| formula | space group | system | method | remark | result |
|---|---|---|---|---|---|
| AgPdBa2C | P4/mmm, #123 | - | rSCAN | - | N(E) within ~0.2 eV of EF 0.484 states/eV per atom |
| Mo6Ti | R-3m, #166 | - | r2SCAN+D3(BJ) | - | N(E) within ~0.2 eV of EF 0.472 states/eV per atom |
| WNb | Fd-3m | - | HSE12s | - | N(E) within ~0.2 eV of EF 0.676 states/eV per atom; mean Fermi velocity ⟨vF⟩ 7.031 10⁵ m/s |
| CuCo2Nb | Fm-3m, #225 | +1.5% biaxial strain in the (001) plane | DFT-LDA | - | N(E) within ~0.2 eV of EF 0.362 states/eV per atom; mean Fermi velocity ⟨vF⟩ 3.689 10⁵ m/s; energy difference ΔE with respect to the unstrained lattice 1.577 meV per atom; average in-plane stress (σxx + σyy)/2 (tensile > 0) 2.028 GPa |
| Cu2Hf | P6/mmm, #191 | - | DFT-LDA | - | N(E) within ~0.2 eV of EF 0.479 states/eV per atom; mean Fermi velocity ⟨vF⟩ 4.641 10⁵ m/s |
| Ti2AgCu | P4mm | - | rVV10 | - | N(E) within ~0.2 eV of EF 0.601 states/eV per atom; mean Fermi velocity ⟨vF⟩ 3.682 10⁵ m/s |
| Nd2AuZnSi2 | P-6m2 | at 2 GPa | DFT (PBEsol) | doubtful: the average over energy may be far from the value at the Fermi level itself, and can even change the other way | N(E) within ~0.2 eV of EF 2.790 states/eV per atom |
| Al3Rh | Pm-3n, #223 | - | WC | - | N(E) within ~0.2 eV of EF 0.172 states/eV per atom |
| GaInYSc | P4mm, #99 | on the lattice of LaYInGa | rSCAN | - | N(E) within ~0.2 eV of EF 0.648 states/eV per atom; mean Fermi velocity ⟨vF⟩ 4.278 10⁵ m/s |
| Au3Sc2Y | P4/mmm, #123 | - | r2SCAN meta-GGA | - | N(E) within ~0.2 eV of EF 0.606 states/eV per atom; direction-averaged Drude plasma frequency 5.063 eV; Drude plasma frequency for light polarized in the basal plane 5.637 eV; intraband plasma energy for polarisation parallel to the c axis 3.656 eV; product of resistivity and electron mean free path, averaged over directions 11.88 10⁻¹⁶ Ω m²; ρ0λ within the basal plane 9.687 10⁻¹⁶ Ω m² |
| RuBaP | P4/nmm, #129 | - | SCAN | - | N(E) within ~0.2 eV of EF 0.570 states/eV per atom |
| Al3AgBa | I4mm, #107 | - | MS1 | - | N(E) within ~0.2 eV of EF 0.440 states/eV per atom |